Calculated properties

an orthorhombic BaSrCdAs2(010) slab (No. 36) (thickness t = 8.7 Å) was studied in MS-PBEl, where its ionisation energy equals 2.53 eV.
Within DFT (r2SCAN), a sheet of BiInSb2Te6 (remark: doubtful) is found to have an ionisation energy of 5.20 eV.
Within HSE12s, a NiAs-type MgTe(11-20) slab (thickness t = 6.3 Å) is found to have an ionisation energy of 5.92 eV.
Within N12, a monoclinic Mg2C3(010) slab (No. 12) (thickness t = 7.0 Å) is found to have an ionisation energy of 3.84 eV.